Simulation summary

4H-silicon carbide, substitutional Au on the Si site, 4H polytype, charge 0, spin 3/2, on the hexagonal site of Si, about C3v symmetry, nucleus: C with 3 Si at 1.85 Å and 1 Au at 2.13 Å, 2.13 Å from the atom with the most spin by HSE -> isotropic ¹³C hyperfine coupling a 14.5 MHz, axial ¹³C hyperfine coupling b (A∥ = a + 2b) 10.6 MHz, net spin on the atom (in its Voronoi cell) 0.385 electrons, net s spin on the atom (in its PAW sphere) 0.013 electrons, net p spin on the atom (in its PAW sphere) 0.199 electrons
cubic copper [Fm-3m, no. 225], cleavage through a sheet of Rh on Cu sites in the (100) plane, 3.92 Rh atoms/nm² (1 per 4 primitive surface cells), charge-neutral supercell, cleaved between atomic layers 1.79 Å apart by RPBE on rescaled r2SCAN geometries (remark: the same calculation in r2SCAN missed its lab check) -> change in the relaxed work of separation per Rh atom (its segregation energy from the crystal to the new surface, negative if it embrittles) 0.42 eV, relative change in the relaxed work of separation (from the pure crystal's) 10.0 %
clean IrO2(110) with adsorbed ZrCl4, molecular adsorption, coverage 0.83 nm⁻² by rev-vdW-DF2 (remark: the same calculation in r2SCAN+rVV10 missed its lab check; partly dissociated, with a bond stretched by over 18%; the thin slab distorts; at best metastable, as a reacted form is lower in r2SCAN+rVV10) -> adsorption energy (negative if bound) -3.99 eV
diamond(111) with one H on each top C atom, etch step (*C)3CH + H(g) → (*C)2CH2 + *C• (H• breaking the C-C back bond), 0.88 nm² supercell by RPBE//r2SCAN+rVV10 (remark: r2SCAN+rVV10 missed its lab check on barriers; a lower path may exist; semilocal DFT tends to lower or remove radicals' barriers) -> activation barrier (from the adsorbed state) 2.15 eV, transition-state energy (relative to the separated reactants) 2.22 eV, reverse barrier 0.45 eV, overall barrier (largest rise from any state to a later one) 2.22 eV
gas-phase oxidative addition NbCp(CO)3 + SiH2Cl2 → NbH(SiHCl2)Cp(CO)3 by PW6B95-D3(BJ)//ωB97X-D3(BJ) (remark: the same calculation in ωB97M-V missed its lab check on activation energies) -> transition-state enthalpy at 298 K (relative to the separated reactants, singlet path, step 2 of 2) -103.6 kJ/mol
orthorhombic hafnia [Pca2_1, no. 29], substitutional Ta on the Hf site next to substitutional La on the Hf site, charge -1, spin 1/2, about C1 symmetry, nucleus: La with 8 O at 2.21 to 2.89 Å, part of the defect, 3.57 Å from the atom with the most spin by PBEsol on HSE06 geometries (remark: the electron may be partly the host's own) -> net spin on the atom (in its Voronoi cell) 0.027 electrons
indium phosphide, P vacancy next to substitutional Cd on the In site, charge 0, atom: P with 1 Cd at 2.49 Å and 3 In at 2.54 to 2.55 Å, 2.5 Å from the defect by PBEsol ΔSCF on r2SCAN geometries (remark: such values missed their lab check, which had only other elements; one k-point can split like atoms by about 0.3 eV) -> core-level P 2p binding-energy shift (relative to the perfect crystal) -0.19 eV
amorphous oxide of Ga and Zn in the atomic ratio 1:5, O atom (bonded to 1 Ga and 3 Zn; 3.74 Å from the defect) at an O vacancy holding two H (charge 0; as two H on metals; the missing O was bonded to 1 Ga and 3 Zn; nearest metals Ga at 1.8 Å, Zn at 2.0 Å, Zn at 2.7 Å, Zn at 2.8 Å and Zn at 3.1 Å) by r²SCAN (remark: not checked against measurements; a learned potential made the glass; with the core hole its sign may differ) -> initial-state O 1s binding-energy shift (relative to its element's mean in the defect-free film) -0.01 eV, initial-state O 1s binding-energy shift (relative to the same atom without the defect) -0.06 eV
m-zirconium dioxide, substitutional Nb on the Zr site next to substitutional Ge on the Zr site, charge 0, spin 1/2, about C1 symmetry, nucleus: O with 3 Zr at 2.10 to 2.22 Å, 2.42 Å from the atom with the most spin by PBEsol on HSE06 geometries (remark: this charge is never the stable one) -> isotropic ¹⁷O hyperfine coupling a -31.2 MHz, axial ¹⁷O hyperfine coupling b (A∥ = a + 2b) -8.43 MHz, quadrupole coupling eQVzz/h of ¹⁷O -1.10 MHz, net spin on the atom (in its Voronoi cell) 0.066 electrons
wet-etch step in which H3PO4 in water breaks the Hf-O bond of the HfO2 cluster model Hf(OH)2F-OHf(OH)3, 3 additional explicit water molecules, 1 M etchant, pathway in which the metal first binds the incoming group by PBE0-D3(BJ)/SMD//B3LYP-D4 (remark: this method missed its lab check; the metal has fewer neighbors than in many solids, so may react far more easily than its film; the metal may hold too few waters; ωB97M-V's barriers on metals are below measured ones; forms with a further bridge, which can be much lower, were left out) -> Gibbs energy barrier at 25 °C (largest rise from the reactants or any minimum reached first) 43.8 kJ/mol, log10 of the Eyring rate per bond in s⁻¹ (25 °C, 1 mol/L of etchant) 5.1
monoclinic BiSbTe3 [P2/m, no. 10], substitutional C on the Sb site, ordered phase of the alloy by r2SCAN+rVV10 with HSE06 band edges (remark: an unsure finite-size correction; spin-orbit coupling matters here, and is left out; a charge may not be stable; this method missed its lab check) -> transition level above valence band (+1/0) 0.25 eV, transition level below conduction band (+1/0) 0.35 eV, transition level above valence band (0/-1) 0.41 eV, transition level below conduction band (0/-1) 0.19 eV
bromine-passivated silicon (001) surface with 2×1 periodicity, neutral Sn atom on Si's site, surface cell area 2.36 nm² by r2SCAN+rVV10 (remark: this method missed its lab check) -> segregation energy from the ninth atomic layer to the top atomic layer (negative if favourable) -0.26 eV, segregation energy from the ninth atomic layer to the second atomic layer (negative if favourable) -0.10 eV, segregation energy from the ninth atomic layer to the third atomic layer (between the dimer rows) (negative if favourable) -0.21 eV, segregation energy from the ninth atomic layer to the third atomic layer (under a dimer row) (negative if favourable) 0.06 eV, segregation energy from the ninth atomic layer to the fourth atomic layer (between the dimer rows) (negative if favourable) -0.19 eV, segregation energy from the ninth atomic layer to the fourth atomic layer (under a dimer row) (negative if favourable) 0.14 eV
vacancy on the Si site with added H near the Si4O5N2/Si(001) interface, 1.0 Å from interface 1 on the Si side by HSE (remark: one site in one model; the passivant doesn't stay bonded at the defect; this method missed its lab check) -> isotropic Si-29 hyperfine coupling of the atom with the most spin (charge state +2) -197.5 MHz
atomic S adsorbate on the Rh(100) slab, lowest-energy site at a coverage of 1.7 S/nm² by RPBE on rescaled rev-vdW-DF2 geometries (remark: the same calculation in rev-vdW-DF2 missed its lab check on pure metals) -> adsorption energy (S taken from gaseous H2S minus H2, negative if exothermic) -2.35 eV
the reaction WF6* → WF5* + F* on Si-terminated tetragonal WSi2(112) precovered with 7.2 H per nm², 1.24 nm² cell by harmonic transition-state theory on RPBE//rev-vdW-DF2 (remark: the layer rearranges into a higher form than its reference, and a lower one may exist; only an estimate, as no saddle converged; may be too fast, as any rise to the separated fragments isn't counted; the reactant is unbound in this method, so this means little) -> log10 of the forward rate constant in s⁻¹ (200 °C) 7.0, log10 of the forward rate constant in s⁻¹ (300 °C) 7.9, log10 of the forward rate constant in s⁻¹ (400 °C) 8.5
tetragonal tantalum trialuminide [I4/mmm, no. 139], D0₂₂, ideal shear in the (110)[1-10] system, relaxed (other stresses zero) by r²SCAN (remark: past the first instability in r2SCAN) -> lowest phonon frequency (over a small supercell's wavevectors without the translations, negative if imaginary, at 17.5% shear strain) -1.32 THz
homogeneous gas-phase protolytic reaction between W(CH3)4(NH2)2 and NH3 producing W(CH3)3(NH2)3 and CH4 by ωB97M-V//ωB97X-D3(BJ) (remark: this method missed its lab check on activation energies) -> activation enthalpy at 298 K (from separated reactants, singlet path) 61.0 kJ/mol
CO adsorbed on fluorinated anatase TiO2(001), with 4.7 terminal F per nm², coverage 0.78 per nm², intact by HSE06-D3//r2SCAN+rVV10 (remark: not checked against measurements; the real surface's reconstruction is left out) -> adsorption energy (negative if bound) -0.12 eV
perovskite CaTiO3 with 2 K for Ca and 1 O vacancy in 8 formula units, lowest arrangement found, stress-free, space group Pm, pseudocubic axes a ≤ b ≤ c by DFT-LDA (remark: the same calculation in r2SCAN+rVV10 missed its lab check; the perovskite cell's tilts and polarity may come from its cation order; the cell is polar, so this may be a frozen ferroelectric's response) -> soft-mode frequency along a 90 cm-1, soft-mode frequency along b 98 cm-1, soft-mode frequency along c 71 cm-1, soft-mode share of the ionic permittivity along a 0.18, soft-mode share of the ionic permittivity along b 0.15, soft-mode share of the ionic permittivity along c 0.39
hydroxylated alpha-phase Al2O3 (0001) with 15.3 × 10¹⁴ bridging OH groups per cm², O atom (in a molecule with no bond to the surface; bonded to H and O; accepting an H bond from O, donating an H bond to O) of intact adsorbed H2O2, adsorbed at a surface density of 0.73 × 10¹⁴ per cm² by PBEsol ΔSCF on r2SCAN+rVV10 geometries (remark: not checked against measurements; less sure, as electrons probably drifted into a level that the hole pulls down) -> core-level O 1s binding-energy shift (relative to O bonded to H and O in gaseous H2O2) -2.78 eV
cubic trinickel silicide [Pm-3m, no. 221], I trapped at a vacancy of Si by PBEsol on rescaled r2SCAN geometries (remark: not checked against measurements; the lowest interstitial has a host atom off its site, which may take a high barrier to reach; the whole cell distorts with the interstitial, so it may depend much on the cell's size; the small cell strains the interstitial, raising its energy) -> log10 of the vacancies per host atom needed to trap half of the I (100 °C) -96.8, log10 of the vacancies per host atom needed to trap half of the I (400 °C) -53.0, log10 of the vacancies per host atom needed to trap half of the I (800 °C) -32.7
gas-phase oxidative-addition pathway from Ir(CH2CHCH2)(CO)2 + CH3OH to IrH(CH2CHCH2)(CH3O)(CO)2 by transition-state theory with Eckart tunneling on PW6B95-D3(BJ)//ωB97X-D3(BJ) (remark: the same calculation in ωB97M-V missed its lab check on rates; may be far slower at low pressure) -> log10 of the rate constant in cm³ molecule⁻¹ s⁻¹ (100 °C, high-pressure limit) -34.7, log10 of the rate constant in cm³ molecule⁻¹ s⁻¹ (200 °C, high-pressure limit) -30.6, log10 of the rate constant in cm³ molecule⁻¹ s⁻¹ (300 °C, high-pressure limit) -27.8, log10 of the rate constant in cm³ molecule⁻¹ s⁻¹ (400 °C, high-pressure limit) -25.8
(111)-oriented TiN with one NH on every N site of the next growth layer, surface N atom (bonded to 2 H and 3 Ti; donating 2 H bonds to O; 0.1 Å above the adsorbate-free surface's top heavy atom) beside reacted MeSO3H (split into CH3O3S (with no bond to the surface) and H (on N)), adsorbed at a surface density of 1.08 × 10¹⁴ per cm² by r2SCAN on r2SCAN+rVV10 geometries (remark: an idealized termination; other products may be lower) -> Bader charge of N (ground state) -1.54 e, Bader charge of N (with the core hole, counting its charge) -1.40 e
Ga vacancy near the interface of an Al2SiO5 layer on a GaN(0001) substrate, 3.5 Å deep into the GaN at interface 1 (Ga-face (0001) GaN vs Al2SiO5), site with 4 N neighbours, Fermi energy at the GaN VBM, α-Ga as the Ga reservoir by HSE (remark: one site in one model; the defect moves or rebonds away from this site; includes a wider rearrangement of the stack; not converged with the cell's size; a hybrid's energy for a metal is a doubtful reference; not checked against measurements) -> formation energy (charge +3) 1.65 eV, formation energy (charge +2) 3.24 eV